| Crystal | Space group | System | Method | Remark | Result | lab value |
|---|---|---|---|---|---|---|
| wurtzite MgTe | P63mc | Fe substituting for Mg, 1 in 24 | r2SCAN | doubtful: the run may have ended in a false, metastable or unconverged electronic or spin state | substitution energy E_sub 2.6 eV | - |
| AlGaSiO5 | Cmc2_1, orthorhombic | - | PBEsol | - | arithmetic mean of the Voigt and Reuss shear moduli 94.75 GPa; Hill Young's modulus EH 248.3 GPa; highest Γ-point phonon frequency of the simulation cell 941.0 1/cm; energy relative to the composition-weighted average of Al2SiO5 and Ga2SiO5 in their Cmcm forms 4.815 meV atom⁻¹; ν (Hill average) 0.310; polycrystalline longitudinal sound velocity 8.860 km/s | - |
| CaCu3SiGe3O12 | R-3, rhombohedral | - | MACE-MPA-0 (machine-learned potential) | - | average volume per atom 10 Å^3/atom | - |
| intermetallic PdNi2Al3 | P4/mmm, tetragonal | (101) facet, 11.1 Å film | r2SCAN | - | avg. NN distance rNN 2.459 Å; vertical distance between the film's topmost and bottommost nuclei 9.950 Å; shortest interatomic distance d_min 2.349 Å | - |
| TiVRuSn | F-43m | (110) surface, 4.4 Å film | HSE12s | doubtful: it includes the strain energy of another functional's geometry | surface energy 2.0 J/m² | - |
| Y6C2NTe3 | C2/m, monoclinic | (010) facet, 5.6 Å film | r2SCAN | - | calculated band-gap energy 0.0 eV | - |
| Rb2OsCl4Br2 | I4/mmm, tetragonal | (101) facet, 11.6 Å film | HSE06 | doubtful: this k-mesh is coarse for a metal | IP 6.0 eV | - |
| intermetallic SrPt6Ga4 | P-6m2, hexagonal | - | PBEsol | - | electronic density of states near the Fermi level (within about 0.4 eV) 0.362 states/eV per atom | - |
| intermetallic LaZnGa3 | P-1, triclinic | neutral V_Zn defect, 30-atom cell, from the pure elements | HSE06 | doubtful: it includes the strain energy of another functional's geometry | ΔEf 0.5 eV | - |
| Tb2Co2I (terbium cobalt iodide) | P6_3/mmc, hexagonal | neutral V_I defect, 30-atom cell | PBEsol+DMFT | - | largest long-lived d-shell local moment in the paramagnetic state 0.272 μB; highest instantaneous on-site magnetic moment of the d electrons 1.457 μB | - |
| PtS | P42/mmc | Be substituting for Pt, 1 in 16 | r2SCAN | - | calculated widest gap in the density of states around EF 0.748 eV; calculated E_gap (HOMO-LUMO) 0.748 eV | PtS (tetragonal, B17, P42/mmc): band gap = 0.64 eV (polycrystal, thermal gap, p-type) |
| TlCdSbBr6 | P312, trigonal | (11-20) facet, 10.7 Å film | r2SCAN+rVV10 | - | electron affinity χ 3.9 eV | - |
| La3In2Ga2 | C2/m | (010) surface, 4.1 Å film | r2SCAN | - | surface energy 1.0 J/m² | - |
| ZrSnSe4 | Cmc21 | sheet, 2 layers | rVV10 | - | electron affinity χ 4.4 eV | - |
| CsCa2O6I | R3 | - | HSEsol | - | calculated band-gap energy 4.3 eV | - |
| intermetallic HfZrCu6 | Pmm2, orthorhombic | Fe_Cu defect (site 3 of 4), 1 in 24 | r2SCAN+rVV10 | - | electronic density of states near the Fermi level (within about 0.4 eV) 0.488 states/eV per atom | - |
| Zr2Pt2SnSi (zirconium platinum tin silicide) | R3m, rhombohedral | - | PBEsol | - | arithmetic mean of the Voigt and Reuss shear moduli 67.63 GPa; Hill Young's modulus EH 177.3 GPa; stiffness matrix element C11 251.1 GPa; stiffness matrix element C12 112.4 GPa; stiffness matrix element C13 104.6 GPa; stiffness matrix element C33 262.0 GPa | - |
| Sc6SiTe5 | C2/m, monoclinic | (010) facet, 18.3 Å film | optPBE-vdW | - | calculated band-gap energy 0.0 eV | - |
| Sc5S2 (scandium sulfide) | C2/c, monoclinic | - | vdW-DF3-opt2 | - | electronic density of states near the Fermi level (within about 0.4 eV) 1.058 states/eV per atom | - |
| L11 PtCu | R-3m | Cr substituting for Cu, 1 in 16 | PBEsol | - | substitution energy E_sub 0.2 eV | - |
| TaNbSi | Fmmm | (110) surface, 8.8 Å film | r2SCAN | - | electron work function 3.9 eV | - |
| TaFeSi | Pnma | Mo substituting for Ta, 1 in 8 | PET-OMAD-S (machine-learned potential) | - | substitution energy E_sub 0.6 eV | - |
| intermetallic Ta2WMo8 | C2/m, monoclinic | - | PET-OMat-S (machine-learned potential) | - | arithmetic mean of the Voigt and Reuss shear moduli 103.8 GPa; Hill Young's modulus EH 272.9 GPa; ν (Hill average) 0.314; polycrystalline longitudinal sound velocity 5.598 km/s; speed of sound (shear waves, polycrystal) 2.914 km/s; θD from elastic constants 383.6 K | - |
| Mn3Fe6Si2Ge | Immm, orthorhombic | - | PET-OMat-S (machine-learned potential) | - | average volume per atom 11 Å^3/atom | - |